First-principles data

When a Ge atom (bonded to 3 Si at 2.40 to 2.66 Å and 1 Ge at 2.44 Å; 3.5 Å from the defect's centre; 0.9 Å into the Si0.5Ge0.5 from the interface) at a Ge vacancy (charge -2; 3.5 Å into the Si0.5Ge0.5 from the interface) in a stack of Si0.5Ge0.5 grown pseudomorphically on Si(001) is calculated with HSE06 ΔSCF (remark: atoms' shifts narrowly missed their lab check; one small model of the interface), the Ge 2p core-level shift (CLS) referenced to the same atom in the defect-free cell is -0.88 eV.
We ran LC-ωPBE-D3(BJ)/SMD//B3LYP-D4 on the NH3-facilitated reaction of water with SiF3-H that breaks the Si–H bond in aqueous solution (3 additional explicit H₂O, etchant at 1 mol L⁻¹, associative reaction path) (remark: this method missed its lab check) and found that its G_rel of the reactant complex (RC) at 25 °C, with the infinitely separated reactants set to zero is 33.6 kJ mol⁻¹, its Gibbs free energy of the first intermediate (adduct) relative to the separated reactants at 25 °C is -44.6 kJ mol⁻¹, its ΔG of TS2 vs. separated reactants (Si–O formation, 25 °C) is -5.7 kJ mol⁻¹, its ΔG(IM2) relative to isolated reactants (adduct, T = 25 °C) is -10.7 kJ mol⁻¹, its Gibbs energy of the third transition state relative to the separated reactants (Si-H breaks and 3 H transfers, 25 °C) is 42.5 kJ/mol and its ΔG_PC relative to isolated reactants (T = 25 °C) is -126.9 kJ mol⁻¹.
When Cd at a substitutional site (Cd_C) in C in Fd-3m (-1 charge state, S = 1/2, near-C3v symmetry) is calculated with DD-PBE0 on HSE06 geometries, the sum of C atomic spin populations is 0.88 electrons and the sum of Cd atomic spin populations is 0.12 electrons.
We ran r2SCAN meta-GGA on a freestanding 1.83 nm (001) film of ZrSi2 in Cmcm (thickness of 10 atomic planes) (remark: this method missed its lab check on elements' work functions) and found that its workfunction ϕ is 4.38 eV.
When the Ga–N complex (Ga_As–N_As) in GaAs (charge 0, spin 1, about Cs symmetry, nucleus: Ga with 3 As at 2.46 to 2.47 Å and 1 Ga at 2.48 Å, 2.48 Å from the atom with the most spin) is calculated with r2SCAN on HSE06 geometries (remark: the ground state is unsure), the site spin magnetisation (Voronoi-cell integration) is 0.074 electrons.
When the band of the rock of NH2 bonded to two Mo (one mode per cell) at the reacting site before the step NH2* → NH* + H* (earlier: NH2 is adsorbed alone) on clean (110) surface of molybdenum (cell covering 1.1 square nanometres) is calculated with DFT (PBEsol) (remark: not checked against measurements), the integrated IR absorption intensity per cell, polarised along the surface normal is 0.0 km/mol.
We ran HSE06 hybrid DFT on the Ca–Sc complex (Ca_Al–Sc_Al) in AlN (charge +1, spin 1, about Cs symmetry, nucleus: Al with 4 N at 1.86 to 1.90 Å, 1.9 Å from the atom with the most spin, mean of 2 alike) (remark: the isotropic part lacks core polarization) and found that its isotropic ²⁷Al HFCC is -12.6 MHz and its ²⁷Al dipolar hyperfine coupling b (A_∥ = a_iso + 2b) is 0.46 MHz.
When a substrate-free HfO2 film 6 cation layers thick, cut parallel to the (-111) plane of the monoclinic P21/c crystal (with 2 H2O taken up on each face, doped with 1 Al for Hf and 1 interstitial H per 44 Å² cell, dopants in the outermost cation layer) is calculated with r2SCAN+rVV10 (remark: not checked against measurements; sensitive to the arrangement of H), the vacuum-level step change ΔΔE_vac (doped minus undoped, dopant side minus opposite side) is -0.18 eV.
When interstitial H next to interstitial H in beta-Si3N4 in P63/m (net spin 0 μB at charge +2 and 1 μB at charge +1) is calculated with HSE06 hybrid DFT (remark: one charge is never the lowest (negative U); the pair isn't bound at some charges), the (2+/+) level relative to the valence band maximum is 3.84 eV and the (2+/+) level's depth below the conduction band minimum is 1.93 eV.
We ran r2SCAN+rVV10 on the removal of one surface atom as CCl4(g) on 4H-SiC(11-20), originally bare, with an adsorbed HCl density of 7.5 nm⁻² (simulation cell with a 1.07 nm² cross-section parallel to the surface) (remark: not checked against measurements; an upper bound) and found that its removal energy at the easiest site found, with any ligands taken from the surface is 14.26 eV.
When the reaction Ga* + 3 F* + 3 CH3OH(g) → Ga(OCH3)3(g) + 3 HF(g) at the added Ga atom (originally bonded to 6 F) on GaF3(01-12) with a single GaF3 unit added (simulation cell with a 2.01 nm² cross-section parallel to the surface) is calculated with rev-vdW-DF2//r2SCAN+rVV10 (remark: r2SCAN+rVV10 missed its lab check on which materials etch), the overall ΔE per removed atom is 2.89 eV.
When Si2H6 adsorbed on a Ni/Si-terminated NiSi(111) slab already carrying 1.9 dmap per nm² (1.54 nm² cell, dmap: 1-dimethylamino-2-propoxide) is calculated with rev-vdW-DF2 (remark: an adsorbed state may be short-lived; the layer has a lower arrangement that the search missed), the Bader charge on the adsorbate (net) is -0.11 e, the adsorption-induced work function shift Δφ is 0.57 eV and the maximum harmonic vibrational wavenumber of the adsorbate is 2147 cm-1.